DFT results

crystal	symmetry	method	imaginary dielectric function ε2 (interband only) at 0.5 eV	imaginary dielectric function ε2 (interband only) at 0.75 eV	imaginary dielectric function ε2 (interband only) at 1 eV	imaginary dielectric function ε2 (interband only) at 1.25 eV	imaginary dielectric function ε2 (interband only) at 1.5 eV	imaginary dielectric function ε2 (interband only) at 2 eV
AuAg₃Sr₂Sb₄	P4̄m2	r2SCAN+rVV10	35	19	8.2	5.8	5.7	11